DFT results

forsterite (Mg<sub>2</sub>O<sub>4</sub>Si) by DD-RSH-CAM => calculated E<sub>g</sub> 9.11 eV [experiment: band gap = 8.8 eV (forsterite, olivine, approximate)]
I<sub>3</sub>La<sub>3</sub>Pt in I4<sub>1</sub>32 by HSE06 => calculated E<sub>g</sub> 0.00 eV